First-principles data

Formula; Space group; Method; Result
CuNiPt4; P4/mmm, no. 123; r²SCAN; "average Bader charge of Ni 0.50 e; average Bader charge of Pt -0.23 e; average Bader charge of Cu 0.41 e"
ScAg3Zn8; P3m1; r²SCAN; "average Bader charge of Sc 1.54 e; average Bader charge of Ag -0.21 e; average Bader charge of Zn -0.11 e"
C9H12N2O5; C2, no. 5; r2SCAN+rVV10; "average Bader charge of C 0.62 e; average Bader charge of H 0.26 e; average Bader charge of O -1.25 e; average Bader charge of N -1.21 e"
Ag11Sb3; Amm2; r²SCAN; "average Bader charge of Ag 0.01 e; average Bader charge of Sb -0.05 e"
MoV3; Fm-3m, no. 225; r²SCAN; "average Bader charge of V 0.37 e; average Bader charge of Mo -1.12 e"
Rb2RuO4; Pnma; r²SCAN; "average Bader charge of Rb 0.88 e; average Bader charge of Ru 2.04 e; average Bader charge of O -0.95 e"
Mn2Sn; P63/mmc, no. 194; r²SCAN; "average Bader charge of Mn 0.37 e; average Bader charge of Sn -0.74 e"
CrRu3; P63/mmc; r²SCAN; "average Bader charge of Cr 0.87 e; average Bader charge of Ru -0.29 e"